| compound | space group | system | theory | remark | result |
|---|---|---|---|---|---|
| rutile TiO2 | P42/mnm | Pd on Ti's site, net spin 1 μB at charge -1 and 2 μB at charge -2 | DD-r2SCAN | depends on the cell's size; such values missed their lab check | relaxation energy (charge -1, from the geometry of charge -2) 1.12 eV; Huang Rhys factor (charge -1, from the geometry of charge -2) 21; effective phonon energy (charge -1, along the -1/-2 configuration coordinate) 47 meV; relaxation energy (charge -2, from the geometry of charge -1) 1.13 eV; Huang Rhys factor (charge -2, from the geometry of charge -1) 22; effective phonon energy (charge -2, along the -1/-2 configuration coordinate) 44 meV |
| H interstitial near the HfO2/GaN(0001) interface | - | z = 1.0 Å into the a-HfO2 from interface 1, GaN Ga face (0001) against amorphous HfO2, coordination 1 O (q = +1) and 2 Hf (q = -1) | HSE06 hybrid DFT | one site in one model; the H stays a proton, with its electrons on the stack's own atoms; this method missed its lab check | isotropic Hf-177 hyperfine coupling of the atom with the most spin (charge state 0) 191.8 MHz |
| amorphous Ga-Zn-O with Ga:Zn = 1:5 | - | O atom (bonded to 1 Ga and 3 Zn; 3.90 Å from the defect) at interstitial H (charge -1; as a hydroxyl; nearest metals Zn at 2.5 Å, Zn at 2.5 Å, Zn at 2.6 Å, Zn at 2.6 Å and Zn at 2.9 Å) | LAK on r2SCAN geometries | such values missed their lab check; a learned potential made the glass; it may ionize in a larger cell; metals trap two of the electrons, and in HSE06 such forms are almost never as stable as charge +1; includes a lasting rearrangement of the glass | quadrupole coupling C_Q of ¹⁷O -2.60 MHz |
| InP (110) surface, bare before adsorption, with 8.2 × 10¹⁴ Br atoms/cm² adsorbed | - | removal of one surface atom as PBr3(g), 1.47 nm² slab cell | r2SCAN+rVV10 | not checked against measurements; a rebuilt layer, which a real surface needn't reach; an upper bound | removal energy (at the easiest site found, with any ligands taken from the surface) 4.36 eV |
| monoclinic hafnium oxide | P21/c | pair made of silicon replacing hafnium and copper at an interstitial site, charge +3, atom: Si with 5 O at 1.65 to 1.86 Å and 1 Cu at 2.55 Å, part of the defect | r2SCAN meta-GGA | - | Bader charge of Si (ground state) 3.19 e |
| amorphous Ga-Zn-O with Ga:Zn = 2:1 | - | O atom (bonded to 2 Ga and 1 Zn; 3.44 Å from the defect) at interstitial H (charge +1; as a hydroxyl; nearest metals Ga at 2.3 Å, Ga at 2.6 Å, Ga at 2.7 Å, Ga at 3.1 Å and Ga at 3.3 Å) | HSE06 on r2SCAN geometries | such values missed their lab check; a learned potential made the glass; includes a lasting rearrangement of the glass | quadrupole coupling C_Q of ¹⁷O 6.85 MHz |
| (100) surface of β-ZrF4 with one ZrF4 unit added | - | ligand transfer F* + Si(CH3)4 → CH3* + SiF(CH3)3, which hands CH3 to the added Zr atom (originally bonded to 6 F), 1.54 nm² slab cell | HSE06-D3(BJ)//r2SCAN+rVV10 | r2SCAN+rVV10 missed its lab check on barriers; a lower path may exist | activation barrier (from the adsorbed state) 1.54 eV; transition-state energy (relative to the separated reactants) 1.08 eV; reverse barrier (from the adsorbed products) 1.24 eV; overall barrier (largest rise from any state to a later one, desorption included) 1.54 eV |
| clean C54 TiSi2(001) surface | - | Al atom (in C2H6Al; bonded to 2 C, and to 2 Si and 2 Ti of the surface) of reacted AlHMe2 (split into C2H6Al (on Si and Ti) and H (on Si and Ti)), surface coverage 0.64 nm⁻² | r2SCAN on r2SCAN+rVV10 geometries | the thin slab distorts; the surface is metastable, as it has a lower form; other products may be lower | Bader charge of Al (ground state) 2.10 e; Bader charge of Al (with the core hole, counting its charge) 1.04 e; adsorbate's gain of Bader electrons with the core hole (which overstates the charge transfer) 1.73 |
| SiO2 (amorphous, surface OH: 4.1 nm⁻²) | - | band of the N-C stretch of CH2 bonded to C and N (mixed with the N-C stretch of CH3 bonded to N; 2 modes per cell) at the reacting site after the step O-H* + O-Hf(NEtMe)3* → (O)2Hf(NEtMe)2* + HNEtMe (earlier: Hf(NEtMe)4 binds at O-H and loses NEtMe as HNEtMe), 1.5 nm² per periodic cell | r2SCAN+rVV10 | one small patch, and a learned potential made the glass; the product may have lower forms | mean length of the stretching bonds 1.457 Å; Cartesian force constant between the bond's two atoms (along the bond) 18.7 eV/Å²; share of the named motion in the band 37 % |
| Ru(0001), with a quarter layer of O in hcp hollows (2×2) | - | band of the skeletal bend at N bonded to two C and two Ru (mixed with the motion of the slab's own bonds; the 3rd highest in wavenumber of 3 such; one mode per cell) at the reacting site after the step Ti(NMe2)4 → Ti(NMe2)3* + NMe2*, 1.0 nm² cell | rev-vdW-DF2 | not checked against measurements; the product may have lower forms | infrared intensity (per cell, field normal to the surface) 0.2 km/mol |
| gaseous MoI | - | name: molybdenum monoiodide | binary-encounter-Bethe (BEB) theory on G0W0 levels//ωB97X-D3(BJ) | not checked against measurements | peak total electron-impact ionization cross section 13.2 Å²; electron energy at the peak of the ionization cross section 54 eV |
| ordered Mg0.5Zn0.5Se | P-4m2 | rhenium replacing zinc, chemically ordered alloy | G0W0@r2SCAN + r2SCAN+rVV10 relaxation energies | spin-orbit coupling matters here, and is left out; less sure for a partly filled d or f shell; the host's gap may be too narrow; not converged with the cell's size; not checked against measurements | transition level above valence band (+2/+1) 1.29 eV |
| the aqueous oxidation of the Ga-As bond of Ga(OH)2(H2O)-AsH2 (a cluster model of GaAs) by H2O2 with H3O⁺ | - | 3 further explicit waters, etchant at 1 mol/L, its parts already together, an alternative to the lowest path found, one-step oxidation | ωB97M-V/SMD//B3LYP-D4 | this method missed its lab check; a closed shell was kept, though an open one is lower; probably too high, as this functional overestimates saddles with a long O-O bond; the metal has fewer neighbors than in many solids, so may react far more easily than its film; the metal may hold too few waters; ωB97M-V's barriers on metals are below measured ones | Gibbs energy barrier at 25 °C (largest rise from the reactants or any minimum reached first) 115.2 kJ/mol |
| amorphous Ga-Zn-O with Ga:Zn = 1:2 | - | Zn atom (with a share of the trapped electrons; neighbours O at 1.96, 2.00 and 2.17 Å; nearest metal Ga at 2.47 Å; 1.97 Å from the defect) at an O vacancy (charge 0; the missing O was bonded to 1 Ga and 3 Zn; nearest metals Ga at 1.4 Å, Zn at 2.0 Å, Zn at 2.4 Å, Zn at 2.5 Å and Ga at 3.4 Å) | HSE06 ΔSCF on r2SCAN geometries | not checked against measurements; a learned potential made the glass; includes a lasting rearrangement of the glass | core-level Zn 2p binding-energy shift (relative to its element's mean in the defect-free film) -0.27 eV |
| surface reaction CHCHCCHCHCHCCH* + O* ⟶ CHCHCCHCHCHCC* + OH* on the Rh(100) slab | - | - | r2SCAN+rVV10//rev-vdW-DF2 | not checked against measurements | reaction energy (each species adsorbed separately) 0.14 eV |
| adsorbate-free Cu(111) | - | Ga atom (bonded to 3 F, and to Cu of the surface) of intact adsorbed GaF3, surface coverage 1.14 nm⁻² | RPBE ΔSCF on r2SCAN+rVV10 geometries | its lab check passed, but had no case like this; its calibration, in a metal, may not carry over | core-level Ga 2p3/2 binding energy (from the Fermi level, calibrated to one measured line) 1116.21 eV |